First-principles data

TaVS<sub>5</sub> (#25), two-dimensional structure, 1 ML by r2SCAN+D3(BJ) (remark: doubtful) => work function φ 5.90 eV